PBE gives Sn3SiO8 (Cmmm) a longest center-to-vertex distance in the Sn coordination polyhedron of 2.105 Å.
PBE+D3(BJ) predicts that S3SeSnV (P21/m) (+0.75% uniaxial strain along [001]) has a longest center-to-vertex distance in the Sn coordination polyhedron of 2.715 Å and an average Poisson strain of -0.122 %.
PBE gives SnCSi2O8 (C2) (+1.5% biaxial strain in the (010) plane) a longest center-to-vertex distance in the Sn coordination polyhedron of 1.994 Å and a strain perpendicular to the (010) plane of -0.760 %.
r2SCAN predicts that ordered Sn0.25Si0.25Ge0.5 (Pmm2) (-2% biaxial strain in the (010) plane) has a longest center-to-vertex distance in the Sn coordination polyhedron of 2.580 Å and a strain perpendicular to the (010) plane of 1.191 %.
PBEsol predicts that ordered Sn0.5Si0.5O2 (C2) (+3% uniaxial strain along [001]) has a longest center-to-vertex distance in the Sn coordination polyhedron of 1.945 Å and an average Poisson strain of -0.428 %.
PBEsol gives ordered Sn0.25Si0.75 (Fmm2) a longest center-to-vertex distance in the Sn coordination polyhedron of 2.618 Å.
PBEsol predicts that ordered Sn0.5Ge0.5O2 (Cmmm) (+2% biaxial strain in the (001) plane) has a longest center-to-vertex distance in the Sn coordination polyhedron of 2.129 Å and a strain perpendicular to the (001) plane of -1.284 %.
PBE gives HfO8Sn3 (Cmmm) (-1.5% biaxial strain in the (001) plane) a longest center-to-vertex distance in the Sn coordination polyhedron of 2.100 Å and a strain perpendicular to the (001) plane of 1.090 %.
PBE+D3(BJ) gives TiSnS2Se2 (P2/m) (-2% biaxial strain in the (100) plane) a longest center-to-vertex distance in the Sn coordination polyhedron of 2.704 Å and a strain perpendicular to the (100) plane of 2.764 %.
r2SCAN gives K2SnBr6 (P21/c) (-0.5% biaxial strain in the (001) plane) a longest center-to-vertex distance in the Sn coordination polyhedron of 2.634 Å and a strain perpendicular to the (001) plane of 0.541 %.
PBE gives Ag3CuIn2Sn2 (Pm) (+2.4% biaxial strain in the (100) plane) a longest center-to-vertex distance in the Sn coordination polyhedron of 3.782 Å and a strain perpendicular to the (100) plane of -2.823 %.
PBE gives Cu3PtSn4 (P2/m) (+1% biaxial strain in the (010) plane) a longest center-to-vertex distance in the Sn coordination polyhedron of 2.787 Å and a strain perpendicular to the (010) plane of -1.230 %.